| crystal | system | theory | remark | result |
|---|---|---|---|---|
| breakdown of Rh(CH₂CHCH₂)(CO)₂ already adsorbed on rhodium (111) into Rh(CO)₂* and CH₂CHCH₂* | - | harmonic transition-state theory on r2SCAN+rVV10//rev-vdW-DF2 | the same calculation in rev-vdW-DF2 missed its lab check on barriers; a ligand is bound by another atom than usual; DFT didn't follow the whole path; the slab's lower magnetic state isn't used | 300 °C reverse rate constant per site at unit coverages, log10(k/s⁻¹) 6.1 |
| reaction H2* → 2 H* on Ru(10-15) precovered with 1.8 chd per nm² | 1.69 nm² cell, chd: 1,3-cyclohexadiene | harmonic transition-state theory on RPBE//rev-vdW-DF2 | - | 300 °C reverse rate constant per site at unit coverages, log10(k/s⁻¹) 7.7; log10 of the probability of reaction per impinging gas molecule at 300 °C, provided the layer does not block it 0.0 |
| reaction Mo(PhMe)2* + O* → Mo(PhMe)* + cyclo[C(CH3)(O)CHCHCHCHCH]* on Mo(110) | - | harmonic transition-state theory on rev-vdW-DF2 | this method missed its lab check on barriers; an adsorbate's ring lies on the surface, and has nearly left its metal; the path may rise further; only an estimate, as no saddle converged | 300 °C reverse rate constant per site at unit coverages, log10(k/s⁻¹) -10.9 |